DFT results

compound	symmetry	case	method	remark	result
fifth intermediate in the aqueous cleavage of the Si-N bond of Si(NH2)3-NHSiH3 (a cluster model of silicon nitride) by water (helped by H2SO4)	-	3 further explicit waters, etchant at 1 mol/L, its parts already together, associative path; at this point: adduct	B3LYP-D4/C-PCM	-	Si-N distance (bond to the leaving group) 1.780 Å
polar Pca2₁ HfO₂ containing Ca on 3.12% of cation sites together with compensating O-site vacancies on 1.56% of O sites	-	(001) film, -1% biaxial strain, Hf₃₁CaO₆₃ SQS cell, single domain, axis 1 = long axis, axis 3 ∥ P (fluorite reference)	r²SCAN+rVV10	not checked against measurements	piezoelectric constant d33,f of a clamped film (along its normal) -2.49 pm/V
zinc blende BP	F4̄3m	carbon interstitial defect (Cᵢ)	hybrid DFT (HSE06)	a lower state may be missing; this method missed its lab check	transition level above valence band (+1/0) 0.94 eV; transition level below conduction band (+1/0) 1.02 eV; transition level above valence band (0/-1) 1.64 eV; transition level below conduction band (0/-1) 0.32 eV
alpha-quartz GeO2	P3121	Sb on Ge's site, with the pure elements as reservoirs	r²SCAN with HSE06 band edges	not checked against measurements	formation energy with Fermi level in mid gap 1.66 eV; most stable charge with Fermi level in mid gap 1 e